Relaxed structures from a DFT study of the gas-phase abstraction Ru(EtCp)(dmpd) + F → Ru(cyclo[C(CHCH3)CHCHCHCH])(dmpd) + HF; dmpd: 2,4-dimethylpentadienyl

They can include metastable forms and fragments. Learned potentials proposed many of the starting structures.

The reactants' complex (14 C, 1 F, 20 H and 1 Ru atoms, doublet), relaxed in ωB97X-D3(BJ):
36
pbc="F F F"
Ru 0.374 0.681 -0.242
C 1.479 1.327 1.49
H 1.926 2.327 1.486
H 2.167 0.509 1.711
C 0.098 1.229 1.798
C -0.71 2.46 2.112
H -0.737 2.582 3.208
H -1.737 2.371 1.737
H -0.26 3.36 1.67
C -0.545 -0.034 1.573
H -1.64 0.037 1.514
C -0.088 -1.355 2.095
C 0.848 -1.49 3.047
H 1.344 -0.625 3.494
H 1.126 -2.479 3.423
C -0.831 -2.556 1.561
H -1.917 -2.428 1.706
H -0.523 -3.481 2.07
H -0.67 -2.684 0.48
C -2.077 -0.001 -3.046
H -2.137 -1.099 -3.113
H -2.793 0.413 -3.772
H -2.39 0.313 -2.039
C -0.667 0.506 -3.338
H -0.661 1.607 -3.319
H -0.351 0.202 -4.351
C 0.37 0.023 -2.36
C 1.633 0.651 -2.115
H 1.992 1.56 -2.599
C 2.297 -0.071 -1.086
H 3.267 0.18 -0.659
C 1.467 -1.159 -0.686
H 1.71 -1.903 0.071
C 0.277 -1.112 -1.495
H -0.55 -1.818 -1.469
F -1.089 1.956 -0.558

The products' complex (14 C, 1 F, 20 H and 1 Ru atoms, doublet), relaxed in ωB97X-D3(BJ):
36
pbc="F F F"
Ru -0.445 -0.106 -0.082
C -1.57 -1.784 0.665
H -1.031 -2.389 1.395
H -2.619 -1.625 0.937
C -1.328 -1.93 -0.74
C -2.479 -2.002 -1.719
H -2.765 -3.053 -1.888
H -2.223 -1.553 -2.691
H -3.359 -1.481 -1.313
C 0 -1.853 -1.274
H 0.08 -1.862 -2.366
C 1.167 -1.427 -0.56
C 1.137 -1.241 0.859
H 0.777 -2.027 1.524
H 1.992 -0.694 1.272
C 2.38 -1.022 -1.367
H 3.074 -1.874 -1.459
H 2.921 -0.208 -0.86
H 2.11 -0.684 -2.379
C 2.367 2.523 1.46
H 2.879 1.614 1.087
H 2.503 3.297 0.684
H 2.898 2.851 2.365
C 0.924 2.26 1.734
H -0.578 -0.356 2.303
H 0.566 2.181 2.763
C -0.005 1.964 0.684
C -1.398 1.631 0.848
H -1.927 1.612 1.8
C -1.965 1.402 -0.448
H -3.01 1.173 -0.656
C -0.926 1.56 -1.419
H -1.038 1.464 -2.498
C 0.282 1.879 -0.727
H 1.253 2.062 -1.186
F -0.643 -0.303 3.252

The reactants' complex (14 C, 1 F, 20 H and 1 Ru atoms, doublet), relaxed in ωB97X-D3(BJ):
36
pbc="F F F"
Ru 0.221 -0.313 0.083
C 0.384 -2.275 1.053
H 0.904 -3.069 0.512
H -0.638 -2.517 1.322
C 1.19 -1.344 1.737
C 2.686 -1.548 1.824
H 2.935 -2.019 2.789
H 3.242 -0.601 1.751
H 3.03 -2.223 1.027
C 0.69 -0.067 2.167
H 1.447 0.627 2.543
C -0.602 0.51 1.919
C -1.627 -0.211 1.28
H -2.462 0.373 0.885
H -1.865 -1.249 1.487
C -0.744 1.998 2.151
H -1.111 2.177 3.175
H -1.479 2.425 1.454
H 0.211 2.531 2.029
C -2.619 0.769 -2.233
H -2.819 0.124 -1.366
H -3.478 0.713 -2.92
H -2.532 1.817 -1.899
C -1.349 0.276 -2.92
H -1.174 0.841 -3.854
H -1.471 -0.783 -3.184
C -0.107 0.397 -2.087
C 0.254 1.486 -1.234
H -0.344 2.378 -1.053
C 1.561 1.235 -0.708
H 2.123 1.896 -0.048
C 2 -0.03 -1.204
H 2.955 -0.51 -0.992
C 0.961 -0.548 -2.035
H 0.95 -1.521 -2.523
F -1.324 -1.743 -0.927
